Simulation summary

ZrTi3Si8 (space group Amm2, no. 38) | GGA-PBEsol | lattice constant a: 7.161 Å | lattice constant b: 3.563 Å | lattice constant c: 13.69 Å
WMoGe2Si2 (space group P4mm, no. 99) | GGA-PBEsol | lattice constant a: 3.251 Å | lattice constant c: 8.006 Å
Hf2TiCN2 (space group P3m1, no. 156) | r²SCAN | lattice constant a: 3.175 Å | lattice constant c: 7.690 Å | density: 11.00 g/cm³ | mean distance to the nearest neighbour: 2.204 Å | shortest distance between two atoms: 2.178 Å
TaWMo2 (space group Fm-3m), Mn substituting for Mo, 1 in 16 | GGA-PBE | lattice constant a: 6.382 Å | mean distance from the doped site to its 8 nearest neighbours: 2.737 Å | change in volume per atom: -0.857 %
GaInAlN3 (space group C2/m) | GGA-PBEsol | lattice constant a: 15.92 Å | lattice constant b: 3.045 Å | lattice constant c: 5.295 Å | density: 6.955 g/cm³ | mean distance to the nearest neighbour: 2.106 Å | β of the conventional cell: 109.4 °
NiO (space group Fm-3m) | GGA-PBEsol (remark: doubtful) | lattice constant a: 4.097 Å | density: 7.214 g/cm³ | mean distance to the nearest neighbour: 2.049 Å | shortest distance between two atoms: 2.049 Å; vs observed: a = 4.17 Å (cubic, 273 K), density = 6.67 g/cm³ (bunsenite)
cubic strontium difluoride (space group Fm-3m, no. 225), O on the F site (O_F), 1/16 substitution | GGA-PBEsol | lattice constant a: 5.767 Å | mean distance from the doped site to its 4 nearest neighbours: 2.511 Å | change in volume per atom: 0.481 %
GeSe2 (germanium(IV) selenide) (space group Fdd2, no. 43), Sb on the Ge site (Sb_Ge) (site 1 of 2), with 16.7% antimony | GGA-PBE | lattice constant a: 12.31 Å | lattice constant b: 24.77 Å | lattice constant c: 7.764 Å | mean distance from the doped site to its 4 nearest neighbours: 2.732 Å | change in volume per atom: -3.585 %
defect chalcopyrite HgGa2Se4 (space group I-4), Sb substituting for Se, 1 in 20 | r²SCAN | lattice constant a: 5.833 Å | lattice constant c: 10.91 Å | mean distance from the doped site to its 3 nearest neighbours: 2.646 Å | change in volume per atom: 1.359 %
TaSnS3Se (space group Pm, no. 6), Ga on the Sn site (Ga_Sn), 1/4 substitution | r2SCAN+D3(BJ) | lattice constant a: 5.929 Å | lattice constant b: 3.539 Å | lattice constant c: 6.470 Å | mean distance from the doped site to its 6 nearest neighbours: 2.557 Å | change in volume per atom: -1.788 %
Nb2SC MAX phase (space group P63/mmc), P substituting for C, 1 in 8 | GGA-PBEsol | lattice constant a: 3.301 Å | lattice constant c: 11.62 Å | mean distance from the doped site to its 6 nearest neighbours: 2.440 Å | change in volume per atom: 2.757 %
FeAlO2Cl2 (space group Pmm2, no. 25) | rev-vdW-DF2 (remark: not the ground state) | lattice constant a: 3.204 Å | lattice constant b: 3.691 Å | lattice constant c: 7.816 Å | density: 3.337 g/cm³ | mean distance to the nearest neighbour: 2.041 Å | mean spacing of the layers: 7.816 Å